crystal & symmetry & case & functional & remark & ²⁵Mg A-tensor eigenvalue closest to zero [MHz] & ²⁵Mg HFC principal component A$_{ii}$ (middle in magnitude) [MHz] & largest-magnitude principal value of the ²⁵Mg hyperfine tensor [MHz] \\
\hline
magnesium oxide & Fm$\bar{3}$m & Ga replacing Mg paired with N replacing O, charge +1, spin 1/2, about C2v symmetry, nucleus: Mg with 5 O at 2.08 to 2.11 Å and 1 N at 2.22 Å, 2.22 Å from the atom with the most spin & DFT-HSE06 & the isotropic part lacks core polarization & 1.67 & 2.21 & 2.27 \\